DFT results

La2PdGa10 (space group I4/mmm) by DFT (r2SCAN) -> heat of formation -0.59 eV atom⁻¹
Y6AgGe2 (space group P-62m) by DFT (r2SCAN) -> heat of formation -0.56 eV atom⁻¹
Sr2TeO5 (space group Cmcm) by DFT (r2SCAN) -> heat of formation -2.21 eV atom⁻¹
Sr5P3H (space group P6_3/mcm) by r2SCAN+rVV10 -> heat of formation -1.22 eV atom⁻¹
HgMnTeO6 (space group P312) by r2SCAN+U -> heat of formation -1.27 eV atom⁻¹
Na4LiCe3S8 (space group R-3m) by DFT (r2SCAN) -> heat of formation -1.85 eV atom⁻¹
Ca12MgCu6 (space group Im-3) by DFT (r2SCAN) -> heat of formation -0.05 eV atom⁻¹
Sc3InAl2 (space group P4/mmm) by DFT (r2SCAN) -> heat of formation -0.50 eV atom⁻¹
C10H11BrO3 (space group Cc) by r2SCAN+rVV10 -> heat of formation -0.23 eV atom⁻¹
ScHf4TaGe4 (space group P4/m) by DFT (r2SCAN) -> heat of formation -0.72 eV atom⁻¹
Ti4Sb (space group Imma) by DFT (r2SCAN) -> heat of formation -0.29 eV atom⁻¹
Li4Co3Sn3Sb2O16 (space group Cm) by r2SCAN+U -> heat of formation -1.82 eV atom⁻¹